Task: estimate the DFT (PBEsol) result for tetragonal Na₂TaNbO₆ in P4/mmm, no. 123 (+2.25% shear strain between [001] and [100]).
Answer: ΔE vs. the undeformed cell 1.510 meV atom⁻¹ and shearing stress 1.751 GPa

Q: What does EAM (force field) give for tetragonal Fe₂CoPd₅ in P4/mmm, no. 123 (+0.75% biaxial strain in the (100) plane)?
A: The ΔE vs. the undeformed cell is 1.356 meV atom⁻¹ and the average in-plane stress (tensile positive) is 2.108 GPa.

Task: estimate the MACE-MPA-0 (machine-learned potential) result for Ba2FeVO6 in Pmm2 (-1.6% uniaxial strain along [100]) (remark: doubtful: it relaxed to a cell whose proportions differ from the given one's by over 8%).
Answer: ΔE vs. the undeformed cell 1.578 meV atom⁻¹ and σ_uniaxial (tensile > 0) -2.289 GPa

Q: What does MACE-MPA-0 (machine-learned potential) give for rhombohedral Li₂NbBiO₆ in R3, no. 146 (-1% uniaxial strain along [0001])?
A: The ΔE vs. the undeformed cell is 0.447 meV atom⁻¹ and the σ_uniaxial (tensile > 0) is -1.152 GPa.